Calculated properties

Ir4Al8B (I41/acd), 193Ir Mössbauer spectrum / r2SCAN / mean isomer shift against Ir metal 0.49 mm/s
Ba2Ir3AgSn4 (P-4m2), 193Ir Mössbauer spectrum / r2SCAN / mean isomer shift against Ir metal 0.05 mm/s
ScNbIr2Sb2 (Pmn21), 193Ir Mössbauer spectrum / r2SCAN / mean isomer shift against Ir metal 0.40 mm/s
Ir4PdGa5 (P4/mmm), 193Ir Mössbauer spectrum / r2SCAN / mean isomer shift against Ir metal -1.00 mm/s
Mg4Ir3Cu (I4/mmm), 193Ir Mössbauer spectrum / r2SCAN / mean isomer shift against Ir metal -0.16 mm/s
Sc2Ir3In (P-3m1), 193Ir Mössbauer spectrum / r2SCAN / mean isomer shift against Ir metal -0.05 mm/s
Sr3CaIr (C2/c), 193Ir Mössbauer spectrum / r2SCAN+rVV10 / mean isomer shift against Ir metal 2.80 mm/s
La2TiIr3Ge4 (P-4m2), 193Ir Mössbauer spectrum / r2SCAN / mean isomer shift against Ir metal 0.43 mm/s